According to the study of adsorption in HSE06 (starting from r2SCAN's structures), the (111) surface of NiCdBi (space group F-43m) has an adsorption energy of H by HSE06 of -0.307 eV, an adsorption energy of CO by HSE06 of -1.38 eV and an adsorption energy of H less that of CO by HSE06 of 1.07 eV. At the the study of adsorption in HSE06 (starting from r2SCAN's structures) level, a (110)-oriented surface of OsTa₂Tc (space group Fm3̄m, No. 225) shows an adsorption energy of H by HSE06 of -1.135 eV. According to the study of adsorption in HSE06 (starting from r2SCAN's structures), a (012)-oriented surface of BeSiTa₂ (space group P2₁/m, No. 11) has an adsorption energy of H by HSE06 of -1.272 eV. At the the study of adsorption in HSE06 (starting from r2SCAN's structures) level, a (010)-oriented surface of Al₄GaSb₅ (space group Imm2, No. 44) shows an adsorption energy of H by HSE06 of 0.47 eV. At the the study of adsorption in HSE06 (starting from r2SCAN's structures) level, a (123)-oriented surface of Au₄Ca₃Ga₇ (space group Immm, No. 71) shows an adsorption energy of H by HSE06 of -0.191 eV, an adsorption energy of CO by HSE06 of -0.35 eV and an adsorption energy of H less that of CO by HSE06 of 0.16 eV. According to the study of adsorption in HSE06 (starting from r2SCAN's structures), a (100)-oriented surface of HgK (space group P1̄, No. 2) has an adsorption energy of H by HSE06 of 0.30 eV. According to the study of adsorption in HSE06 (starting from r2SCAN's structures), a (103)-oriented surface of NTiZr₂ (space group Immm, No. 71) has an adsorption energy of H by HSE06 of -1.137 eV. At the the study of adsorption in HSE06 (starting from r2SCAN's structures) level, the (201) surface of Mo3B2 (space group P4/mbm) shows an adsorption energy of H by HSE06 of -0.888 eV. According to the study of adsorption in HSE06 (starting from r2SCAN's structures), a (0001)-oriented surface of MoO₆Y₃ (space group R3̄, No. 148) has an adsorption energy of H by HSE06 of -0.87 eV. At the the study of adsorption in HSE06 (starting from r2SCAN's structures) level, a (001)-oriented surface of CuTiW (space group P4/nmm, No. 129) shows an adsorption energy of H by HSE06 of -0.85 eV, an adsorption energy of N by HSE06 of -3.86 eV and an adsorption energy of H less that of N by HSE06 of 3.01 eV. At the the study of adsorption in HSE06 (starting from r2SCAN's structures) level, a (100)-oriented surface of MgS₄Zn₃ (space group P4̄3m, No. 215) shows an adsorption energy of H by HSE06 of 1.38 eV. At the the study of adsorption in HSE06 (starting from r2SCAN's structures) level, a (110)-oriented surface of half-Heusler AuMgSn (space group F4̄3m, No. 216) shows an adsorption energy of H by HSE06 of -0.109 eV. According to the study of adsorption in HSE06 (starting from r2SCAN's structures), a (110)-oriented surface of Mo₂Ta (space group I4/mmm, No. 139) has an adsorption energy of H by HSE06 of -1.01 eV. At the the study of adsorption in HSE06 (starting from r2SCAN's structures) level, a (112)-oriented surface of AsCuGeZr (space group P4/nmm, No. 129) shows an adsorption energy of H by HSE06 of -0.65 eV, an adsorption energy of OH by HSE06 of -1.321 eV and an adsorption energy of H less that of OH by HSE06 of 0.67 eV.